Simulation summary

DFT-HSE06 run on CoNi₃Pt₂(010) surface in Cm, film thickness 3.9 Å finished: calculated energy gap = 0.00 eV
HSEsol run on IrSiTe(010) surface in P2₁/c, film thickness 12.5 Å finished: calculated energy gap = 0.58 eV
WC run on Ti4RuPd in P4/mmm, (101) surface, 8.7 Å film finished: calculated energy gap = 0.00 eV
HSE06@PBE run on Al₂As₃Ga in P3m1 finished: calculated energy gap = 1.91 eV
HSEsol run on Ca₂GeN₄Si₃Sr₂ in Pm finished: calculated energy gap = 0.00 eV
DFT-r2SCAN run on Ga₂SeSi(110) surface in I4̄2d, film thickness 8.0 Å finished: calculated energy gap = 1.15 eV
HSE12 run on CCsNSe(010) surface in Pnma, film thickness 9.5 Å finished: calculated energy gap = 4.93 eV
optPBE-vdW run on Hg₂S₂SeTe₃Zn₄ in Cm finished: calculated energy gap = 0.00 eV
HLE17 run on Cd2HgO3 in R-3m, (10-10) surface, 5.9 Å film finished: calculated energy gap = 0.48 eV
DFT-HSE06 run on Ba₂BrCIN₂ in P1 finished: calculated energy gap = 4.94 eV
DFT-HSE06 run on Ag₂Br₄Hg(101) surface in I4̄2m, film thickness 5.4 Å finished: calculated energy gap = 3.17 eV
HLE17 run on BrClHTl(010) surface in Cm, film thickness 12.5 Å finished: calculated energy gap = 4.47 eV
v2-sregTM run on NpRu2Si2 in I4/mmm finished: calculated energy gap = 0.00 eV
DFT-HSE06 run on Al₅Cu₃Ni₂ in Cm finished: calculated energy gap = 0.00 eV
DFT-PBEsol run on MoMnAs in F-43m, (110) surface, 9.9 Å film finished: calculated energy gap = 0.00 eV
DFT-HSE06 run on BaMgAu2Zn2 in P-3m1, (10-10) surface, 3.9 Å film finished: calculated energy gap = 0.00 eV
DFT-HSE06 run on B2 ScZn finished: calculated energy gap = 0.00 eV
DFT-HSE06 run on GeSn(101̄0) surface in P6₃/mmc, d_slab = 11.2 Å, hydrogen termination finished: calculated energy gap = 0.96 eV
DFT (LDA) run on Ca2SiGeO6 in Fm-3m finished: calculated energy gap = 2.47 eV
HSE12s run on GaInSe₂ in Pmma, sheet, layer number N = 1 finished: calculated energy gap = 2.50 eV
DFT-HSE06 run on GaNiZr₄(100) surface in I422, film thickness 6.7 Å finished: calculated energy gap = 0.00 eV
DFT-r2SCAN run on Au₃Pt, (11-20) film, around 7 Å thick, {110} surface in the parent cubic setting finished: calculated energy gap = 0.00 eV
MGGAC run on NaRbSe(100) surface in P4/nmm, film thickness 4.8 Å finished: calculated energy gap = 2.38 eV
DFT-HSE06 run on HgSe(100) surface in Pmmn, film thickness 10.8 Å finished: calculated energy gap = 1.25 eV [expt.: bulk HgSe (F-43m): band gap = 0.0 eV (zero-gap material)]